Simulation summary

According to PBE, an ultrathin sheet of Hf2VSe6 (-0.5% biaxial strain in its plane) has a DOS near EF (about ±0.2 eV) of 0.515 states/eV per atom, a degree of spin polarisation around EF of 82.63 %, a largest local magnetic moment (spin contribution) of 1.238 μB, a strain-induced change in total energy of 0.467 meV per atom and a mean in-plane 2D stress (positive = tensile) of -0.379 N/m.